compound & symmetry & system & theory & remark & result \\
\hline
BaSrLa₂Au₈ & No. 71 & - & DFT (PBEsol) & - & cell volume per atom 24.8 Å3/atom \\
BeHg₂Te₃ & No. 36 & - & HSE06 hybrid DFT & - & E_form -0.33 eV/atom \\
Al₂NP & No. 160 & at 7.5 GPa & PBEsol+D3(BJ) & - & cell volume per atom 13.8 Å3/atom \\
La4N2S3 & C2/c & +3% uniaxial strain along [010] & r2SCAN meta-GGA & - & εs 21.1 \\
Ba₂AuIn₃ & No. 8 & -1.5% biaxial strain in the (001) plane & r2SCAN meta-GGA & - & maximum first-shell bond length around indium 3.190 Å; strain along the (001) plane normal 1.337 % \\
Zr₂PdAl₃ & No. 166 & +3% uniaxial strain along [1-100] & HSE06 hybrid DFT & without LO-TO splitting & highest-frequency Γ mode without LO–TO splitting 431 1/cm \\
La₃BiSe₃ & No. 12 & - & r2SCAN+D3(BJ)-ATM & - & E_form -1.94 eV/atom \\
W₃Ru & No. 225 & - & OFR2 & - & cell volume per atom 15.3 Å3/atom \\
Tl2MnCl5Br & I4mm & - & HSE06 hybrid DFT & - & E_form -1.02 eV/atom \\
CdBe₂S₂Se & No. 44 & - & r2SCAN+D4 & - & E_form -1.01 eV/atom \\
Ga₄AlN₂As₃ & No. 160 & - & r2SCAN meta-GGA & - & lowest zone-center optical phonon frequency (negative if imaginary) 48.62 1/cm \\
Ba3PbZr2O9 & P-3m1 & - & DFT (PBEsol) & doubtful & hole effective mass (harmonic mean over directions) 1.200 m₀ \\